{"formula": "C11b AlCr2", "case": "+2% axial strain along [100] at fixed cross-section", "xc": "r2SCAN meta-GGA", "mean NN distance [Å]": 2.460, "minimum distance from Cr to its nearest neighbors [Å]": 2.374, "d_max from Cr to its first coordination shell [Å]": 2.374}
{"formula": "tetragonal PbSe2", "sg": "I4/mcm", "case": "+1.5% axial strain along [100] at fixed cross-section", "xc": "r2SCAN meta-GGA", "mean NN distance [Å]": 2.656, "minimum distance from Se to its nearest neighbors [Å]": 2.381, "d_max from Se to its first coordination shell [Å]": 2.381}
{"formula": "monoclinic AlLaTe2", "sg": "Pm", "case": "-3.6% axial strain along [001] at fixed cross-section", "xc": "HSE06 hybrid DFT", "mean NN distance [Å]": 2.829, "minimum distance from Al to its nearest neighbors [Å]": 2.638, "d_max from Al to its first coordination shell [Å]": 2.820}
{"formula": "orthorhombic BaN8OSi6", "sg": "Imm2", "case": "ε_biax = -3.6% in the (001) plane, all other strains zero", "xc": "r2SCAN meta-GGA", "mean NN distance [Å]": 1.721, "minimum distance from Ba to its nearest neighbors [Å]": 2.773, "d_max from Ba to its first coordination shell [Å]": 2.773}
{"formula": "zinc-blende GaAs", "sg": "F-43m", "case": "+4.5% shear strain between [001] and [110]", "xc": "HSE06 hybrid DFT", "mean NN distance [Å]": 2.437, "minimum distance from As to its nearest neighbors [Å]": 2.437, "d_max from As to its first coordination shell [Å]": 2.487}
{"formula": "SnSi11", "sg": "P3m1", "case": "on the lattice of GeSi11", "xc": "r2SCAN meta-GGA", "mean NN distance [Å]": 2.346, "average distance from the Sn site to its 4 nearest neighbors [Å]": 2.487}
{"formula": "rhombohedral Ti2W3", "sg": "R-3m", "case": "ε_biax = +3% in the (0001) plane, all other strains zero", "xc": "r2SCAN meta-GGA", "mean NN distance [Å]": 2.717, "minimum distance from W to its nearest neighbors [Å]": 2.639, "d_max from W to its first coordination shell [Å]": 2.837}
{"formula": "orthorhombic Fe2MnSi3", "sg": "Cmmm", "case": "keeping the MnFe2Ge3 lattice", "xc": "r2SCAN meta-GGA", "mean NN distance [Å]": 2.494, "average distance from the Si site to its 6 nearest neighbors [Å]": 2.506}
{"formula": "monoclinic Cd4Se2SnTe3", "sg": "Cm", "case": "keeping the SnGe4Se2Te3 lattice", "xc": "DFT (PBEsol)", "mean NN distance [Å]": 2.901, "average distance from the Cd site to its 6 nearest neighbors [Å]": 2.916}
{"formula": "Zr3Se4Te2", "sg": "P-3m1", "case": "on the lattice of Sn3Se4Te2", "xc": "r²SCAN+rVV10", "mean NN distance [Å]": 2.752, "average distance from the Zr site to its 6 nearest neighbors [Å]": 2.777}
{"formula": "triclinic AlInS5Te", "sg": "P1", "case": "keeping the InGaTeS5 lattice", "xc": "DFT (PBEsol)", "mean NN distance [Å]": 2.299, "average distance from the Al site to its 4 nearest neighbors [Å]": 2.270}
{"formula": "rhombohedral AuCa2Co3", "sg": "R-3m", "case": "ε_biax = +2% in the (10-10) plane, all other strains zero", "xc": "r2SCAN meta-GGA", "mean NN distance [Å]": 2.731, "minimum distance from Co to its nearest neighbors [Å]": 2.539, "d_max from Co to its first coordination shell [Å]": 3.386}
{"formula": "tetragonal AgPd2Zn", "sg": "P4/mmm", "case": "keeping the Au2AgZn lattice", "xc": "r2SCAN meta-GGA", "mean NN distance [Å]": 2.728, "average distance from the Pd site to its 13 nearest neighbors [Å]": 2.898}
{"formula": "orthorhombic MgNiPt2", "sg": "Cmmm", "case": "sheared by +4.5% between the [010] and [100] axes", "xc": "r2SCAN meta-GGA", "mean NN distance [Å]": 2.631, "minimum distance from Mg to its nearest neighbors [Å]": 2.631, "d_max from Mg to its first coordination shell [Å]": 2.821}
{"formula": "BaNiPF", "sg": "P4/nmm", "case": "+1.6% biaxial strain in the (001) plane, other dimensions held", "xc": "r2SCAN meta-GGA", "mean NN distance [Å]": 2.453, "minimum distance from P to its nearest neighbors [Å]": 2.274, "d_max from P to its first coordination shell [Å]": 2.274}
{"formula": "D022 Al3Ta", "case": "sheared by +1.5% between the [100] and [001] axes", "xc": "r2SCAN meta-GGA", "mean NN distance [Å]": 2.711, "minimum distance from Ta to its nearest neighbors [Å]": 2.712, "d_max from Ta to its first coordination shell [Å]": 2.886}